With r2SCAN with half a core hole, we obtain for an O atom (of a hydroxyl; neighbours Zn at 1.93 Å (which has 4 O), Zn at 1.94 Å (4 O); H at 0.983 Å; 0.98 Å from the defect) at interstitial H (charge +1; as a hydroxyl; nearest metals Zn at 2.4 Å, Ga at 2.5 Å, Zn at 2.5 Å, In at 2.9 Å and In at 3.1 Å) in amorphous 3:2:1 indium-gallium-zinc oxide (1 eV broadening, energy scale calibrated to ZnO's measured peak) (remark: not checked against measurements; a learned potential made the glass) an O K-edge σ_abs at peak 1 of 4 of 0.83 Mb, an O K-edge XAS peak cross-section (peak 2 of 4) of 1.11 Mb, an O K-edge absorption cross section at the 3rd of 4 peaks of 1.13 Mb and a maximum cross-section of the 4th of 4 peaks in the O K-edge absorption spectrum of 0.76 Mb.
With r2SCAN with a full core hole, we obtain for an O atom (neighbours Ga at 1.83 Å (which has 4 O), In at 2.08 Å (5 O), In at 2.22 Å (6 O)) in amorphous In-Ga-O with In:Ga = 1:1 (defect-free, quenched sample 5, 1 eV broadening, energy scale calibrated to ZnO's measured peak) (remark: not checked against measurements; a learned potential made the glass) an O K-edge σ_abs at peak 1 of 4 of 1.04 Mb, an O K-edge XAS peak cross-section (peak 2 of 4) of 0.70 Mb, an O K-edge absorption cross section at the 3rd of 4 peaks of 0.73 Mb and a maximum cross-section of the 4th of 4 peaks in the O K-edge absorption spectrum of 0.56 Mb.